Computed values

Sr₂Pb₂SmCu₃O₈ (P4/mmm, tetragonal) by r2SCAN+U -> max. spin moment in a sphere (excl. 4f moments) 0.59 Bohr magnetons
Sr2Au4Sn3Sb (P-4m2) by r²SCAN -> ε″ (interband, 0.5 eV) 89, ε″ (interband, 0.75 eV) 51, ε″ (interband, 1 eV) 31, ε″ (interband, 1.25 eV) 19, ε″ (interband, 1.5 eV) 15, ε″ (interband, 2 eV) 13
Zn₃GaCr₈S₁₆ (R3m, rhombohedral) by r²SCAN -> Zn 3d orbital occupancy per atom 10, centre of gravity of the occupied Zn 3d states with respect to the Fermi energy -8.21 eV, Ga 4s orbital occupancy per atom 1.0, centre of gravity of the occupied Ga 4s states with respect to the Fermi energy -9.26 eV, Ga 4p orbital occupancy per atom 1.6, Cr 3d orbital occupancy per atom 4.7
YRhIr (Imma, orthorhombic) by r²SCAN -> intraband plasma frequency 2.97 eV, v_F,rms 3.52 ×10⁵ m/s, ρλ 21.0 ×10⁻¹⁶ Ω m², minimum plasma frequency 2.90 eV, maximum plasma frequency 3.04 eV, electrical resistivity times electron mean free path (ρ·λ) for transport along the best axis 19.9 ×10⁻¹⁶ Ω m²
Mn₄TiS₈ (R3̄m, rhombohedral) by r²SCAN -> main component V_zz of the EFG tensor at Ti -1.65 ×10²¹ V/m², asymmetry parameter η of the Ti EFG tensor 0.00, unsigned quadrupole coupling constant (QCC) of Ti 9.86 MHz, highest Ti NQR frequency 2.11 MHz
LaPtAlSi2 (I4mm) by r²SCAN -> shortest Pt–Si distance 2.44 Å, shortest Pt–Al distance 2.48 Å, shortest La–Al distance 3.25 Å
V₆WRe (P4/mmm, tetragonal) by r²SCAN -> V 3d orbital occupancy per atom 4.0, centre of gravity of the occupied V 3d states with respect to the Fermi energy -1.50 eV, W 5d orbital occupancy per atom 5.1, centre of gravity of the occupied W 5d states with respect to the Fermi energy -2.19 eV, Re 5d orbital occupancy per atom 6.1, centre of gravity of the occupied Re 5d states with respect to the Fermi energy -2.62 eV
HfCrB₄ (Cmmm, orthorhombic) by r²SCAN -> average Bader volume per Hf atom 11.5 Å³, average Bader volume per Cr atom 8.7 Å³, average Bader volume per B atom 8.3 Å³
Sr₂CdI₆ (P3̄1m, trigonal) by r2SCAN+rVV10 -> in-plane (ab) hole effective mass 2.4 m₀, hole effective mass along c 0.47 m₀
LaCu₂Sn₂ (P4/nmm, tetragonal) by r²SCAN -> ρ × λ (worst axis) 26.8 ×10⁻¹⁶ Ω m²
Al₃CrO₆ (R3, rhombohedral) by r2SCAN+U shifted to the HSE06 gap -> RI at 589 nm (polarization ⊥ c) 1.86, refractive index n in the crystallographic c direction at λ = 589 nm 1.84
SmTe2 (P4/nmm) by r2SCAN+rVV10 -> Fermi-level DOS projected onto Sm 5d orbitals (per eV per Sm atom) 0.12, Fermi-level DOS projected onto Te 5s orbitals (per eV per Te atom) 0.011, Fermi-level DOS projected onto Te 5p orbitals (per eV per Te atom) 0.18